Compound  Space group  Case  Theory  Remark  Result
La4Pt3O10  I4/mmm, No. 139  -  r²SCAN  doubtful  density of states N(E) averaged over approximately EF ± 0.4 eV 0.131 states/eV per atom
LiTi2O4 spinel  -  (001) plane strained biaxially by +1.5%  PBEsol  -  density of states N(E) averaged over approximately EF ± 0.4 eV 0.338 states/eV per atom; strain-induced change in total energy 2.735 meV atom⁻¹; average in-plane stress (σxx + σyy)/2 (tensile > 0) 3.020 GPa
TaNb3Co8  R3m, No. 160  +1.6% strain along the [0001] axis, no transverse cell relaxation  PBE  -  density of states N(E) averaged over approximately EF ± 0.4 eV 1.583 states/eV per atom; spin polarization ratio near the Fermi energy -7.08 %; largest on-site spin moment 0.309 μ_B; strain-induced change in total energy 3.627 meV atom⁻¹; stress along the uniaxial loading direction (positive for tension) 6.109 GPa
TaNbC  P3m1, No. 156  ε_[0001] = +1.5%, uniaxial  PW91  -  density of states N(E) averaged over approximately EF ± 0.4 eV 0.373 states/eV per atom
W3MoTe8  Pm  +3.38% shear strain between [001] and [100]  PBE+D3(BJ)  -  density of states N(E) averaged over approximately EF ± 0.4 eV 0.318 states/eV per atom; strain-induced change in total energy 0.384 meV atom⁻¹; shear stress -0.093 GPa
SnW2SiO8  Imm2  -  LAK  -  density of states N(E) averaged over approximately EF ± 0.4 eV 0.385 states/eV per atom
Ti2TaVS8  Cmm2  +1.5% biaxial strain in the (100) plane  PBE  -  density of states N(E) averaged over approximately EF ± 0.4 eV 0.445 states/eV per atom; spin polarization ratio near the Fermi energy 46.73 %; largest on-site spin moment 1.115 μ_B
HfZrNb2O8  Pm, No. 6  ε_[001] = +0.75%, uniaxial  PBE  doubtful  density of states N(E) averaged over approximately EF ± 0.4 eV 0.422 states/eV per atom
Ti3NbO8  P2/m, No. 10  -  r²SCAN  doubtful  density of states N(E) averaged over approximately EF ± 0.4 eV 0.312 states/eV per atom
Al3B5N8  P3m1, No. 156  -  PBE+D3  -  density of states N(E) averaged over approximately EF ± 0.4 eV 0.170 states/eV per atom
TiTa3Co8  P3m1, No. 156  ε_[0001] = -1.5%, uniaxial  PBE  -  density of states N(E) averaged over approximately EF ± 0.4 eV 1.347 states/eV per atom
NbSi3C2Ge2  P3m1, No. 156  lattice fixed to that of PbSi3C2Ge2  vdW-DF-cx  -  density of states N(E) averaged over approximately EF ± 0.4 eV 0.442 states/eV per atom